Zr2Sn in P63/mmc, No. 194 / DFT (PBEsol) / lowest optical phonon at the zone centre (negative if imaginary): 71.31 cm⁻¹
Zr4V5 in I4/mmm, No. 139, NM calculation / DFT (PBEsol) / density of states within about 0.4 eV of the Fermi level: 1.548 states/eV per atom / energy relative to the ferromagnetic start: 0.30 meV per V atom
BeTl2PbTe4 in Fmm2, No. 42, lattice fixed to that of BeTl2GeTe4 / DFT-LDA / density of states within about 0.4 eV of the Fermi level: 0.368 states/eV per atom
Rb3SbTe4 in I-43m, No. 217 / DFT (PBEsol) (remark: without LO-TO splitting) / highest zone-center phonon frequency: 182 cm-1
LiNbS3 in R-3, No. 148 / HSE06 hybrid DFT / formation energy: -1.08 eV/atom
AgH4C2N3Se2 in P21/c / rVV10 / hole mass (harmonic mean over directions): 1.084 m_e
LaYSbAs in R3m, No. 160 / MS0 / formation energy: -1.46 eV/atom
SnSi7 in P-4m2, No. 115, lattice fixed to that of GeSi7 / DFT (PBEsol) (remark: without LO-TO splitting) / highest zone-center phonon frequency: 516 cm-1